{"compound": "HfSiO4", "space_group": "Cmmm", "system": "+2.4% biaxial strain in the (100) plane", "method": "LDA", "calculated smallest valence-to-conduction band gap at the same k-point [eV]": 1.800}
{"compound": "CoFeB2", "space_group": "Amm2", "method": "PBE", "average volume per atom [Å^3/atom]": 7.9}
{"compound": "NbWO4", "space_group": "Cmmm", "system": "+2.4% biaxial strain in the (001) plane", "method": "PBEsol", "average volume per atom [Å^3/atom]": 11.7}
{"compound": "wolframite-type ScTaO4", "space_group": "P2/c", "system": "-1.5% uniaxial strain along [100]", "method": "TPSS", "calculated energy gap [eV]": 4.14}
{"compound": "ordered MoS0.5Se1.5", "space_group": "Imm2", "system": "+2% biaxial strain in the (010) plane", "method": "PET-OMAD-S+D3(BJ) (machine-learned potential)", "average volume per atom [Å^3/atom]": 18.6}
{"compound": "ZnPbS2", "space_group": "P4mm", "system": "at 1 GPa", "method": "rev-vdW-DF2", "remark": "doubtful", "density of states within about 0.2 eV of the Fermi energy [states/eV per atom]": 0.142}
{"compound": "TiSn2S5Se", "space_group": "P3m1", "method": "r2SCAN+D3(BJ)", "remark": "doubtful", "electron effective mass [m_0]": 0.49}
{"compound": "HgMg3S3Se", "space_group": "P3m1", "method": "PET-OMat-S (machine-learned potential)", "C44 [GPa]": 15.95, "νH": 0.348, "longitudinal acoustic velocity (polycrystalline average) [km/s]": 4.432, "aggregate shear-wave velocity VS [km/s]": 2.141, "θD from elastic constants [K]": 245.3}
{"compound": "InB2N3", "space_group": "Fmm2", "method": "rVV10", "electron effective mass [m_0]": 0.76}
{"compound": "InSb-I", "method": "PBEsol", "remark": "doubtful", "empirical Vickers hardness estimate [GPa]": 3.035, "longitudinal acoustic velocity (polycrystalline average) [km/s]": 3.515, "aggregate shear-wave velocity VS [km/s]": 1.873, "θD from elastic constants [K]": 191.8, "expt.": "Knoop hardness = 2.2 GPa, longitudinal speed of sound = 3.59 km/s (293 K), transverse speed of sound = 1.91 km/s (293 K), Debye temperature = 200 K (zincblende, 0 K)"}
{"compound": "SnGeScSb3Te8", "space_group": "Pm", "method": "r²SCAN", "average volume per atom [Å^3/atom]": 32.1}
{"compound": "PbSi9", "space_group": "I-4", "method": "WC", "hole effective mass (harmonic mean over directions) [m_0]": 0.202}
{"compound": "SnGeSi2O8", "space_group": "P3", "system": "at 2 GPa", "method": "PBEsol+D3(BJ)", "electron effective mass [m_0]": 0.69}
{"compound": "RuCoIrPdSi8", "space_group": "Pmm2", "method": "RPBE", "remark": "doubtful: it includes the strain energy of another functional's geometry", "E_form [eV/atom]": -0.34}
{"compound": "delta-MoN", "space_group": "P63mc", "system": "+1% biaxial strain in the (0001) plane", "method": "LDA", "strain perpendicular to the (0001) plane [%]": -0.612}
{"compound": "Cs2TiWI6", "space_group": "P-3m1", "method": "PET-MAD-S 1.6 (machine-learned potential)", "average volume per atom [Å^3/atom]": 37.2}
{"compound": "LaTi2BiO6", "space_group": "R32", "system": "+1.6% biaxial strain in the (0001) plane, other dimensions held", "method": "r²SCAN", "density of states within about 0.2 eV of the Fermi energy [states/eV per atom]": 0.390}
{"compound": "cubic Sr2NiWO6", "method": "r²SCAN", "total magnetic moment per atom [μB per atom]": 0.20}
{"compound": "BaSrZr2O6", "space_group": "Amm2", "method": "rigid-ion Morse (force field)", "remark": "doubtful", "average volume per atom [Å^3/atom]": 14.6}
{"compound": "CuIn", "space_group": "R-3m", "system": "at 5 GPa", "method": "PBEsol", "average volume per atom [Å^3/atom]": 16.6}
{"compound": "Ba2PbTiO6", "space_group": "P4mm", "method": "r²SCAN", "E_form [eV/atom]": -2.66}
{"compound": "Bi2PbTiO6", "space_group": "Pmm2", "method": "PBEsol", "electron effective mass [m_0]": 0.55}
{"compound": "PbCd4Se5", "space_group": "C2/m", "method": "SevenNet-l3i5 (machine-learned potential)", "remark": "without LO-TO splitting", "highest phonon wavenumber at q = 0 (without LO–TO splitting) [cm⁻¹]": 152}
{"compound": "B2NP", "space_group": "P-6m2", "method": "r²SCAN", "remark": "doubtful: it includes the strain energy of another functional's geometry", "E_form [eV/atom]": 0.13}